Comparing methods with experiment: density

### Rh3Si4 (Pnma)
| source | value | notes |
|---|---|---|
| r2SCAN | 7.04 g/cm³ | calculated |
| measured | 7.075 g/cm³ | orthorhombic, X-ray density |
| measured | 7.1 g/cm³ | Rh3Si4 type |

### L12 TiRh3
| source | value | notes |
|---|---|---|
| PBE | 10.39 g/cm³ | calculated |
| PBEsol | 10.8 g/cm³ | calculated |
| r2SCAN | 10.62 g/cm³ | calculated |
| measured | 10.51 g/cm³ | - |

### CrTh2N3 (Immm)
| source | value | notes |
|---|---|---|
| r2SCAN | 10.55 g/cm³ | calculated |
| r2SCAN+rVV10 | 10.63 g/cm³ | calculated |
| PBEsol | 10.95 g/cm³ | calculated |
| measured | 10.623 g/cm³ | U2CrN3 type, X-ray density |

### Cr5Al8 (R3m)
| source | value | notes |
|---|---|---|
| r2SCAN | 4.08 g/cm³ | calculated |
| measured | 4.261 g/cm³ | X-ray |
| measured | 4.22 g/cm³ | γ, quenched from 1215 C, measured density |

### rock-salt PrAs
| source | value | notes |
|---|---|---|
| PBE | 6.35 g/cm³ | calculated |
| PBEsol | 6.919 g/cm³ | calculated |
| r2SCAN+rVV10 | 6.42 g/cm³ | calculated |
| measured | 6.606 g/cm³ | NaCl type |

### ErMn2 (P63/mmc)
| source | value | notes |
|---|---|---|
| r2SCAN | 7.89 g/cm³ | calculated |
| measured | 8.83 g/cm³ | MgZn2 type, X-ray density, X-ray powder diffraction |

### Na2Mn(NH2)4 (P21/c)
| source | value | notes |
|---|---|---|
| r2SCAN | 1.96 g/cm³ | calculated |
| measured | 1.86 g/cm³ | single crystal, monoclinic, direct density measurement |
| measured | 1.89 g/cm³ | single crystal, X-ray density, X-ray diffraction |

### P-phase NaNbO3 (Pbcm)
| source | value | notes |
|---|---|---|
| r2SCAN | 4.59 g/cm³ | calculated |
| HSE06+D3 | 4.75 g/cm³ | calculated |
| measured | 4.55 g/cm³ | orthorhombic |
| measured | 4.57 g/cm³ | theoretical (X-ray) density |

### NaV2O4F (Pmmn)
| source | value | notes |
|---|---|---|
| HSE06 | 3.31 g/cm³ | calculated |
| measured | 3.52 g/cm³ | X-ray density from lattice constants |
| measured | 3.5 g/cm³ | directly measured density |

### rhombohedral Se (R-3)
| source | value | notes |
|---|---|---|
| HSE06+D3 | 4.424 g/cm³ | calculated |
| measured | 4.71 g/cm³ | rhombohedral Se6 |

### NdBN2 (R-3c)
| source | value | notes |
|---|---|---|
| r2SCAN | 6.18 g/cm³ | calculated |
| measured | 6.24 g/cm³ | rhombohedral, calculated from X-ray cell |

### SrEr2Se4 (Pnma)
| source | value | notes |
|---|---|---|
| r2SCAN+rVV10 | 6.53 g/cm³ | calculated |
| measured | 6.44 g/cm³ | CaFe2O4 type, X-ray density |

### SbI3 (R-3)
| source | value | notes |
|---|---|---|
| HSE06+D3 | 5.39 g/cm³ | calculated |
| PBE | 4.23 g/cm³ | calculated |
| measured | 4.85 g/cm³ | 299 K |

### FeAl (Pm-3m)
| source | value | notes |
|---|---|---|
| r2SCAN | 5.936 g/cm³ | calculated |
| PBE | 5.79 g/cm³ | calculated |
| PBEsol | 5.968 g/cm³ | calculated |
| measured | 5.56 g/cm³ | - |
| measured | 5.6 g/cm³ | - |
| measured | 5.585 g/cm³ | X-ray |
| measured | 5.5 g/cm³ | B2 |

### Pu2C3 (I-43d)
| source | value | notes |
|---|---|---|
| r2SCAN | 12.2 g/cm³ | calculated |
| measured | 12.7 g/cm³ | cubic, theoretical |
| measured | 12.73 g/cm³ | X-ray |

### BaTi5O11 (P21/c)
| source | value | notes |
|---|---|---|
| r2SCANh | 4.59 g/cm³ | calculated |
| r2SCAN+rVV10 | 4.6 g/cm³ | calculated |
| r2SCAN+U | 4.53 g/cm³ | calculated |
| r2SCAN | 4.55 g/cm³ | calculated |
| HSE06 | 4.58 g/cm³ | calculated |
| measured | 4.58 g/cm³ | monoclinic, calculated from X-ray cell |